Calculated properties

| Formula | Space group | System | Method | Remark | Result |
|---|---|---|---|---|---|
| gas-phase dissociative ionization e⁻ + PMe2(NiPr2) → PMe(NiPr2) + CH3⁺ + 2 e⁻ | - | - | r²SCAN-D4//ωB97X-D3(BJ) | not checked against measurements | thermodynamic energy threshold E$_{thr}$ at 0 K 12.86 eV |
| bare Mo(110) | - | surface Mo atom (bonded to 10 Mo, and to C of the adsorbate; 0.1 Å above the adsorbate-free surface's top heavy atom) beside intact adsorbed CF3, coverage 0.89 per nm² | r²SCAN+rVV10 | - | shortest Mo-Mo bond distance 2.70 Å; upper end of the Mo–Mo bond-length range 3.16 Å; interatomic distance of the Mo-C bond (substrate to adsorbate) 2.22 Å |
| beta-Si$_{3}$N$_{4}$ | - | substitutional Pd on the Si site, charge -1, spin 3/2, about Cs symmetry, nucleus: Si with 4 N at 1.68 to 1.75 Å, 2.96 Å from the atom with the most spin | PBEsol on HSE06 geometries | the ground state is unsure; the isotropic part lacks core polarization | isotropic ²⁹Si hyperfine parameter A$_{iso}$ 0.63 MHz; anisotropic part b of the silicon-29 hyperfine interaction (where A∥ = a + 2b) 0.41 MHz |
| quartz-type GeO$_{2}$ | - | F–Hf defect pair (F$_\text{O}$–Hf$_\text{Ge}$), charge 0, spin 1/2, about C1 symmetry, nucleus: O with 2 Ge at 1.74 to 1.75 Å, 3.37 Å from the atom with the most spin | hybrid DFT (HSE06) | this charge is never the stable one | ¹⁷O A$_{iso}$ -11.5 MHz; axial component of the ¹⁷O hyperfine tensor, (A∥ − A$_{iso}$)/2 -1.06 MHz; ¹⁷O quadrupolar coupling constant C$_{Q}$ -7.21 MHz; η 0.69; spin density integrated over the atom's Voronoi cell 0.017 electrons; l = 0 projected spin population in the atom's PAW sphere 0.001 electrons |
| In grain-boundary diffusion in fcc Ir along the Σ5 (210)[001] symmetric tilt boundary | - | - | RPBE | the same calculation in r2SCAN missed its lab check | activation energy for migration of the In–vacancy pair on Ir sites along [001] 2.50 eV; activation energy for migration of the In–vacancy pair on Ir sites along [1$\bar{2}$0] 2.77 eV; E$_{m}$^[001] (In interstitial/interstitialcy) 1.91 eV; E$_{m}$^[1$\bar{2}$0] (In interstitial/interstitialcy) 2.51 eV |
| gaseous RhCp(CO)(py) | - | name: carbonyl(cyclopentadienyl)(pyridine)rhodium | binary-encounter-Bethe (BEB) theory on G0W0 levels//ωB97X-D3(BJ) | not checked against measurements | total electron ionization cross section at 50 eV 35.6 Å²; total electron ionization cross section at 70 eV 37.5 Å²; total electron ionization cross section at 100 eV 36.5 Å²; total electron ionization cross section at 200 eV 29.1 Å²; total electron ionization cross section at 500 eV 17.2 Å²; total electron ionization cross section at 1000 eV 10.5 Å² |
| amorphous In-Ga-Zn-O (In:Ga:Zn = 2:3:1) | - | O atom (neighbours Ga at 1.94 Å (which has 5 O), In at 2.14 Å (6 O), Zn at 2.14 Å (4 O), In at 2.17 Å (6 O); 4.0 Å from the defect) at an O vacancy holding one H (charge +1; as H on metal; the missing O was bonded to 2 Ga and 1 Zn; nearest metals Ga at 1.7 Å, Ga at 1.7 Å, Zn at 2.6 Å, Ga at 3.5 Å and Zn at 3.5 Å) | DFT (r2SCAN) | such values missed their lab check; a learned potential made the glass; includes a lasting rearrangement of the glass | C_Q(¹⁷O) -1.88 MHz; quadrupole asymmetry parameter η 0.62 |
| polar orthorhombic HfO$_{2}$ | Pca2$_{1}$ | Si–O defect pair (Si$_\text{Hf}$–O$_\text{i}$), charge -1, spin 1/2, about C1 symmetry, nucleus: O with 1 Si at 1.77 Å and 2 Hf at 2.15 to 2.34 Å, 2.48 Å from the atom with the most spin | PBEsol on HSE06 geometries | this charge is never the stable one; the electron may be partly the host's own | ¹⁷O A$_{iso}$ -10.9 MHz; axial component of the ¹⁷O hyperfine tensor, (A∥ − A$_{iso}$)/2 -7.68 MHz; ¹⁷O quadrupolar coupling constant C$_{Q}$ -3.85 MHz; spin density integrated over the atom's Voronoi cell 0.048 electrons |
| bimolecular gas-phase exchange ScHBr$_{2}$ + SiH$_{4}$ → ScH$_{2}$Br + SiH$_{3}$Br | - | - | r²SCAN-D4//ωB97X-D3(BJ) | not checked against measurements | H(products) − H(reactants) at 298 K 151.8 kJ mol⁻¹ |
| Cu(cod) adsorbed on Al/Cu-terminated η2-CuAl(001) (axes b < c < a) | - | cod: 1,5-cyclooctadiene | r²SCAN+rVV10//rev-vdW-DF2 | the same calculation in rev-vdW-DF2 missed its lab check | formation energy w.r.t. Cu(s) + CH$_{4}$(g) + H$_{2}$(g) 8.08 eV |
| V_Ga near the interface of SiO$_{2}$ on polar Al$_{0.25}$Ga$_{0.75}$N surfaces | - | d = 3.9 Å from interface 2 into Al$_{0.25}$Ga$_{0.75}$N, (000$\bar{1}$) N-face of Al$_{0.25}$Ga$_{0.75}$N abutting SiO$_{2}$, NN: 4 N | HISS | one site in one model; the defect moves or rebonds away from this site; not converged with the cell's size; the same calculation in HSE06 missed its lab check | (+3/+2) charge transition level above the VBM of Al$_{0.25}$Ga$_{0.75}$N 1.43 eV |
| Si(100)-(2×1), with one H on each dimer atom | - | band of the symmetric Si-C stretch of CH3 bonded to Si (one mode per cell) at the reacting site after the step Si-H* + SiMe3(NMe2) → Si-SiMe3* + HNMe2, 1.2 nm² cell | rev-vdW-DF2 | not checked against measurements; the product may have lower forms | surface-normal component of the infrared intensity per cell 4.6 km/mol |
| TaSi$_{2}$ | P6$_{2}$22 | Rh impurity, Δμ$_{i}$ ≤ 0 and vacancy E$_{f}$ ≥ 0 as the only bounds on the rich limits, no limits from other compounds | PBEsol on r²SCAN geometries | not checked against measurements | activation energy for interstitial diffusion at equilibrium under Ta-rich conditions, referenced to the most stable site 4.20 eV; activation energy for interstitial diffusion at equilibrium under Si-rich conditions, referenced to the most stable site 4.98 eV |
| AlN(11$\bar{2}$0) (clean surface) | - | reaction C3H8(g) → CH(CH3)2* + H* (dissociative adsorption; CH(CH3)2 goes to the Al atom and H to the N atom) at two bonded surface atoms (bare Al and bare N), computational cell spanning 1.07 nm^2 | transition-state theory on rev-vdW-DF2//r²SCAN+rVV10 | r2SCAN+rVV10 missed its lab check on barriers | log10 of the reaction rate per free site (s⁻¹) from the gas phase at 1 Torr and 1100 °C -1.5; log10 of the reaction rate per free site (s⁻¹) from the gas phase at 1 Torr and 1350 °C -0.9; log10 of the reaction rate per free site (s⁻¹) from the gas phase at 1 Torr and 1600 °C -0.4; log10(k/s⁻¹) from the adsorbed state at 1100 °C 7.2; log10(k/s⁻¹) from the adsorbed state at 1350 °C 8.0 |
| cassiterite (SnO$_{2}$) | - | N–Zn defect pair (N$_\text{O}$–Zn$_\text{Sn}$), charge +2, spin 1/2, about C1 symmetry, nucleus: Sn with 6 O at 1.99 to 2.26 Å, 3.17 Å from the atom with the most spin | r²SCAN on HSE06 geometries | the isotropic part lacks core polarization | Fermi contact term of the ¹¹⁹Sn hyperfine interaction -231 MHz; ¹¹⁹Sn dipolar hyperfine coupling T (A∥ = a$_{iso}$ + 2T) -16.9 MHz |
| monoclinic ZrO2 | P21/c | N on O's site next to Ti on Zr's site, charge +3, on the O site with 3 Zr at 2.05 to 2.16 Å, atom: Ti with 6 O at 1.91 to 2.54 Å and 1 N at 1.99 Å, part of the defect | r²SCAN ΔSCF | such values missed their lab check, which had only other elements | Ti 2p core-level binding energy shift relative to substitutional Ti on the Zr site in charge state 0 -0.01 eV; initial-state term of ΔE$_{B}$(Ti 2p) (reference: Ti on the Zr site, defect charge 0) -0.11 eV; final-state contribution to the Ti 2p core-level shift relative to Ti on the Zr site in charge state 0 0.10 eV |
| 4H-SiC(0001), with one H on each top Si atom, after adsorbing 12.2 H per nm² | - | 0.98 nm² cell | HSE06//r²SCAN+rVV10 | a rebuilt layer, which a real surface needn't reach; on the hexagonally stacked one of this polytype's two terraces; r2SCAN+rVV10 missed its lab check on level shifts | highest occupied state of the slab's upper half relative to the vacuum level -6.24 eV; lowest unoccupied state in the upper half of the slab, referenced to the vacuum level -2.61 eV |
| tetragonal (P42/nmc) HfO2 with Ca on 3.12% of the cation sites and Nb on 6.25% of the cation sites | - | stress-free, one quasi-random Hf29Nb2CaO64 cell | DFT-PBEsol | the same calculation in r2SCAN+rVV10 missed its lab check; the tetragonal cell is distorted, and is tetragonal only on average | ΔE relative to the polar Pca2_1 phase 47.9 meV per formula unit |
| reaction Ni(acac)2* → Ni(CH3C(O)CHC(CH2)O)(acac)* + H* on Ni/Si-terminated NiSi(111) precovered with 1.3 acac per nm² | - | 1.54 nm² cell, acac: acetylacetonate | r²SCAN+rVV10//rev-vdW-DF2 | the same calculation in rev-vdW-DF2 missed its lab check on clean surfaces' barriers | reaction barrier measured from the adsorbed reactant 1.19 eV; E$_{a}$,app (from the gas-phase reactant) -0.75 eV |
| reaction Ru(Me-amd)2(CO)2* → Ru(Me-amd)2(CO)* + CO* on Ru(0001) precovered with 5.7 CO per nm² | - | 1.59 nm² cell, Me-amd: N,N'-dimethylacetamidinate | optB88-vdW//rev-vdW-DF2 | the same calculation in rev-vdW-DF2 missed its lab check on clean surfaces' barriers | reaction barrier measured from the adsorbed reactant 0.39 eV; E$_{a}$,app (from the gas-phase reactant) -3.90 eV |
| tetragonal SrTiO3 | I4/mcm | Re on Ti's site, charge +3 | DFT (r2SCAN) | such values missed their lab check | initial-state O 1s core-level binding-energy shift relative to the perfect crystal, averaged over 6 atoms 1.9 Å from the defect center 1.22 eV; initial-state O 1s core-level binding-energy shift relative to the perfect crystal, averaged over 2 atoms 4.3 Å from the defect center 0.13 eV |
| monoclinic Ga$_{2}$O$_{3}$ | - | substitutional S on the O site, charge 0, at a 3-fold site of O, Cs symmetry, atom: the defect's S, with 3 Ga as neighbours | DFT (r2SCAN) | - | highest single-atom vibrational wavenumber with all other atoms frozen 451 cm-1; single-atom vibrational frequency along the axis of intermediate stiffness with all other atoms frozen 343 cm-1; single-atom vibrational frequency in the softest direction with all other atoms frozen 302 cm-1 |
| amorphous In-Ga-Zn-O (In:Ga:Zn = 5:1:3) | - | O atom (bonded to 2 In and 2 Zn; 2.58 Å from the defect) at interstitial H (charge -1; as H on metal; nearest metals In at 1.8 Å, In at 2.0 Å, Zn at 2.5 Å, Zn at 2.7 Å and In at 2.9 Å) | LAK on r²SCAN geometries | such values missed their lab check; a learned potential made the glass; usually not the lowest form at this charge | C_Q(¹⁷O) -2.13 MHz |
| VN | Fm$\bar{3}$m | cleavage along the (110) plane, cleaved between atomic layers 1.45 Å apart, each surface terminated by both V and N | r²SCAN+rVV10 on r²SCAN geometries | not checked against measurements; a lower magnetic state may have been missed; in r2SCAN the structure is unstable, or nearly so, even before it's strained; may depend on the slab's thickness; r2SCAN probably overstates the clean faces' magnetism | relaxed cleavage energy (sum over both faces, 1×1 cell) 3.62 J/m² |
| HfO$_{2}$:Ba,Mo (3.12 and 3.12 cat%, respectively) in the monoclinic P21/c phase | - | fully relaxed Hf$_{30}$BaMoO$_{64}$ supercell, one special quasi-random structure | DFT (r2SCAN) | not checked against measurements | pseudocubic lattice parameter, shortest axis 5.139 Å; length of the middle pseudocubic axis 5.205 Å; longest pseudocubic lattice constant 5.295 Å |
| rutile (TiO$_{2}$) | - | substitutional Mn on the Ti site, charge +1, spin 2, about C1 symmetry, nucleus: O with 1 Mn at 1.89 Å and 2 Ti at 1.92 to 2.05 Å, 1.89 Å from the atom with the most spin, mean of 4 alike | hybrid DFT (HSE06) | a lower, rearranged state exists | smallest-magnitude principal value of the ¹⁷O hyperfine tensor -1.24 MHz; principal component of A(¹⁷O) with the second-largest magnitude 5.12 MHz; principal component of A(¹⁷O) with the largest absolute value -7.04 MHz; core-polarisation term of the isotropic ¹⁷O HFCC 1.37 MHz |
| amorphous In-Ga-Zn-O (In:Ga:Zn = 3:1:2) | - | O atom (bonded to 2 In and 2 Zn; 3.69 Å from the defect) at an O vacancy (charge +2; the missing O was bonded to 1 In, 2 Ga and 1 Zn; nearest metals Zn at 2.2 Å, Ga at 2.3 Å, Ga at 2.4 Å, In at 2.5 Å and Zn at 3.4 Å) | DFT (r2SCAN) | not checked against measurements; a learned potential made the glass; without the cell's charged background, about 0.2 eV higher per unit of positive charge; with the core hole its sign may differ | initial-state chemical shift of the O 1s binding energy from its mean in the defect-free film 0.17 eV; change in the atom's initial-state O 1s binding energy on introducing the defect 0.03 eV |
| clean RuAl(110) slab | - | surface Al atom (bonded to 6 Ru and 4 Al, and to 2 C of the adsorbate; 0.2 Å below the adsorbate-free surface's top heavy atom) beside intact adsorbed (benzene)(1,3-cyclohexadiene)ruthenium, surface concentration Γ = 1.00 nm⁻² | r²SCAN+rVV10 | partly dissociated, with a bond stretched by over 18%; at best metastable, as a reacted form is lower | shortest Al–Ru bond length 2.45 Å; maximum bond distance r$_{max}$(Al–Ru) 2.59 Å; shortest Al-Al bond distance 2.85 Å; upper end of the Al–Al bond-length range 2.95 Å; shortest Al–C bond length to the adsorbate 2.22 Å; largest Al(surface)–C(adsorbate) bond distance 2.24 Å |
| α-cristobalite SiO2(101) with 4.9 single silanols per nm² | - | Si atom (in H2IO3Si; bonded to H, O and I, and to O of the surface) of the adsorbed product of the step O-SiH2I* + O3 → O-SiHI(OOOH)* (earlier: SiH2I2 binds at O-H and loses I as HI), coverage 0.61 per nm² | r²SCAN+rVV10 | the product may have lower forms | r(Si-H) 1.47 Å; r(Si-O) 1.66 Å; r(Si-I) 2.45 Å; length of the Si-O bond to the substrate 1.61 Å; Δz above the uppermost heavy atom of the adsorbate-free surface 1.6 Å |
| monoclinic HfO$_{2}$(001) slab supported on non-crystalline SiO$_{2}$ | - | Si atom (bonded to 3 O at 1.62 to 1.64 Å and 1 Si at 2.32 Å; 1.4 Å from the defect's centre; 6.7 Å into the amorphous SiO2 from the other interface) at an O vacancy (charge 0; 6.2 Å into the amorphous SiO2 from the interface) in a stack | HSE06 ΔSCF | atoms' shifts narrowly missed their lab check; one small model of the interface; the frozen core made Si's shifts 12% too large in test molecules | Si 2p core-level shift relative to the same atom in the defect-free structure -0.76 eV |
| clean InAs(001)(2×4)-β2 | - | reaction H2S(g) → SH* + H* (dissociative adsorption) at the two atoms of one dimer (bare As and bare As), dimer of the uppermost layer, lateral cell area of 2.96 nm² | RPBE//r²SCAN+rVV10 | r2SCAN+rVV10 missed its lab check on barriers; the saddle may be that of another motion | E$_{a}$ from an intermediate 1.26 eV; ΔE$_{TS}$ with reactants at infinite separation as reference 0.96 eV; reverse reaction barrier measured from an intermediate 0.79 eV |
| loss of one I atom from adsorbed NiI$_{2}$ to the surface, forming NiI* and I*, on Al-terminated Ni$_{2}$Al$_{3}$(10$\bar{1}$1) | - | - | r²SCAN+rVV10//rev-vdW-DF2 | this method puts whole depositions too far uphill | reaction energy E$_{rxn}$, non-interacting separate adsorbates 0.02 eV |